Formula; Space group; Functional; Shear modulus μ [GPa]; Young's modulus [GPa]
Cs2KRuF6; Fm-3m, no. 225; r²SCAN; 19; 48